Simulation summary

According to HSE, RuSiSe in Pmn21 has an n-type Fermi surface complexity factor Nv*K* from HSE06 of 1.4, an effective mass m* of electrons along the axis of smallest mass from the HSE06 hybrid functional of 0.53 m_e, a largest principal electron effective mass (HSE06) of 2.17 m_e, a minimum same-k energy spacing from the lowest conduction band to the next near the conduction band minimum in HSE06 of 0.19 eV, an assured electron complexity factor (HSE06) of 1.4 and an assured m*_DOS,e (HSE06) of 0.92 m_e.
According to HSE, orthorhombic BeGaNS in Pca21, orthorhombic has an n-type Fermi surface complexity factor Nv*K* from HSE06 of 1, an effective mass m* of electrons along the axis of smallest mass from the HSE06 hybrid functional of 0.31 m_e, a largest principal electron effective mass (HSE06) of 0.39 m_e, a minimum same-k energy spacing from the lowest conduction band to the next near the conduction band minimum in HSE06 of 0.91 eV, an assured electron complexity factor (HSE06) of 1 and an assured m*_DOS,e (HSE06) of 0.33 m_e.
According to HSE, hexagonal MoSeTe in P63mc, hexagonal has an n-type Fermi surface complexity factor Nv*K* from HSE06 of 4.8, an effective mass m* of electrons along the axis of smallest mass from the HSE06 hybrid functional of 0.52 m_e, a largest principal electron effective mass (HSE06) of 0.54 m_e, a minimum same-k energy spacing from the lowest conduction band to the next near the conduction band minimum in HSE06 of 0.49 eV, an assured electron complexity factor (HSE06) of 4.8 and an assured m*_DOS,e (HSE06) of 1.52 m_e.
At the HSE level, hexagonal AsGaSi4 in P63mc, hexagonal shows an n-type Fermi surface complexity factor Nv*K* from HSE06 of 10.6, an effective mass m* of electrons along the axis of smallest mass from the HSE06 hybrid functional of 0.25 m_e, a largest principal electron effective mass (HSE06) of 0.75 m_e, a minimum same-k energy spacing from the lowest conduction band to the next near the conduction band minimum in HSE06 of 0.03 eV, an assured electron complexity factor (HSE06) of 10.6 and an assured m*_DOS,e (HSE06) of 1.57 m_e.
According to HSE, tetragonal BMnSi in I4mm, tetragonal has an n-type Fermi surface complexity factor Nv*K* from HSE06 of 2.6, an effective mass m* of electrons along the axis of smallest mass from the HSE06 hybrid functional of 0.52 m_e, a largest principal electron effective mass (HSE06) of 0.75 m_e, a minimum same-k energy spacing from the lowest conduction band to the next near the conduction band minimum in HSE06 of 1.08 eV, an assured electron complexity factor (HSE06) of 2.6 and an assured m*_DOS,e (HSE06) of 1.25 m_e.
At the HSE level, trigonal Ba3MgCd5As6 (barium magnesium cadmium arsenide) in P31m, trigonal shows an n-type Fermi surface complexity factor Nv*K* from HSE06 of 0.9, an effective mass m* of electrons along the axis of smallest mass from the HSE06 hybrid functional of 0.12 m_e, a largest principal electron effective mass (HSE06) of 0.18 m_e, a minimum same-k energy spacing from the lowest conduction band to the next near the conduction band minimum in HSE06 of 0.25 eV, an assured electron complexity factor (HSE06) of 0.9 and an assured m*_DOS,e (HSE06) of 0.12 m_e.
According to HSE, GeOsS in Pmn21 has an n-type Fermi surface complexity factor Nv*K* from HSE06 of 1.2, an effective mass m* of electrons along the axis of smallest mass from the HSE06 hybrid functional of 0.43 m_e, a largest principal electron effective mass (HSE06) of 1.61 m_e, a minimum same-k energy spacing from the lowest conduction band to the next near the conduction band minimum in HSE06 of 0.33 eV, an assured electron complexity factor (HSE06) of 1.2 and an assured m*_DOS,e (HSE06) of 0.78 m_e.
At the HSE level, Ca2HfSnN4 in R-3m shows an n-type Fermi surface complexity factor Nv*K* from HSE06 of 4.2, an effective mass m* of electrons along the axis of smallest mass from the HSE06 hybrid functional of 0.40 m_e, a largest principal electron effective mass (HSE06) of 0.84 m_e, a minimum same-k energy spacing from the lowest conduction band to the next near the conduction band minimum in HSE06 of 2.07 eV, an assured electron complexity factor (HSE06) of 4.2 and an assured m*_DOS,e (HSE06) of 1.27 m_e.
At the HSE level, rhombohedral Sr3Lu4O9 (strontium lutetium oxide) in R32, rhombohedral shows an n-type Fermi surface complexity factor Nv*K* from HSE06 of 1, an effective mass m* of electrons along the axis of smallest mass from the HSE06 hybrid functional of 0.43 m_e, a largest principal electron effective mass (HSE06) of 0.49 m_e, a minimum same-k energy spacing from the lowest conduction band to the next near the conduction band minimum in HSE06 of 1.75 eV, an assured electron complexity factor (HSE06) of 1 and an assured m*_DOS,e (HSE06) of 0.46 m_e.
According to HSE, rhombohedral As2Br2Mg in R-3m, rhombohedral has an n-type Fermi surface complexity factor Nv*K* from HSE06 of 16.0, an effective mass m* of electrons along the axis of smallest mass from the HSE06 hybrid functional of 0.25 m_e, a largest principal electron effective mass (HSE06) of 2.75 m_e, a minimum same-k energy spacing from the lowest conduction band to the next near the conduction band minimum in HSE06 of 1.34 eV, an assured electron complexity factor (HSE06) of 1.6 and an assured m*_DOS,e (HSE06) of 0.28 m_e.
At the HSE level, rhombohedral AsInSe3 in R3m, rhombohedral shows an n-type Fermi surface complexity factor Nv*K* from HSE06 of 1.2, an effective mass m* of electrons along the axis of smallest mass from the HSE06 hybrid functional of 0.16 m_e, a largest principal electron effective mass (HSE06) of 0.55 m_e, a minimum same-k energy spacing from the lowest conduction band to the next near the conduction band minimum in HSE06 of 0.91 eV, an assured electron complexity factor (HSE06) of 1.2 and an assured m*_DOS,e (HSE06) of 0.24 m_e.
According to HSE, monoclinic Cu2GaP3S3Si2Zn in P2, monoclinic has an n-type Fermi surface complexity factor Nv*K* from HSE06 of 1.4, an effective mass m* of electrons along the axis of smallest mass from the HSE06 hybrid functional of 0.25 m_e, a minimum same-k energy spacing from the lowest conduction band to the next near the conduction band minimum in HSE06 of 0.13 eV, an assured electron complexity factor (HSE06) of 1.4, an assured m*_DOS,e (HSE06) of 0.49 m_e and a minimum direct CB1–CB2 splitting near the CBM (HSE06, up to 5 eV) of 0.13 eV.
At the HSE level, MgIn2S4 in R-3m shows an n-type Fermi surface complexity factor Nv*K* from HSE06 of 3.1, an effective mass m* of electrons along the axis of smallest mass from the HSE06 hybrid functional of 0.32 m_e, a largest principal electron effective mass (HSE06) of 0.42 m_e, a minimum same-k energy spacing from the lowest conduction band to the next near the conduction band minimum in HSE06 of 1.09 eV, an assured electron complexity factor (HSE06) of 3.1 and an assured m*_DOS,e (HSE06) of 0.75 m_e.
At the HSE level, AuSbSe in Pca21 shows an n-type Fermi surface complexity factor Nv*K* from HSE06 of 2.3, an effective mass m* of electrons along the axis of smallest mass from the HSE06 hybrid functional of 0.17 m_e, a largest principal electron effective mass (HSE06) of 0.53 m_e, a minimum same-k energy spacing from the lowest conduction band to the next near the conduction band minimum in HSE06 of 0.36 eV, an assured electron complexity factor (HSE06) of 2.3 and an assured m*_DOS,e (HSE06) of 0.47 m_e.
At the HSE level, rhombohedral LiBiSe2 (lithium bismuth selenide) in R-3m, rhombohedral shows an n-type Fermi surface complexity factor Nv*K* from HSE06 of 1.2, an effective mass m* of electrons along the axis of smallest mass from the HSE06 hybrid functional of 0.17 m_e, a largest principal electron effective mass (HSE06) of 0.84 m_e, a minimum same-k energy spacing from the lowest conduction band to the next near the conduction band minimum in HSE06 of 1.69 eV, an assured electron complexity factor (HSE06) of 1.2 and an assured m*_DOS,e (HSE06) of 0.26 m_e.
At the HSE level, tetragonal ZnGa2SnP4 (zinc gallium tin phosphide) in I-42m, tetragonal shows an n-type Fermi surface complexity factor Nv*K* from HSE06 of 2.2, an effective mass m* of electrons along the axis of smallest mass from the HSE06 hybrid functional of 0.44 m_e, a largest principal electron effective mass (HSE06) of 0.69 m_e, a minimum same-k energy spacing from the lowest conduction band to the next near the conduction band minimum in HSE06 of 0.03 eV, an assured electron complexity factor (HSE06) of 2 and an assured m*_DOS,e (HSE06) of 0.97 m_e.